Ba4Zr3SnO12 (P4/mmm), -1% biaxial strain in the (001) plane by PBE0@PBE => calculated smallest direct gap 5.534 eV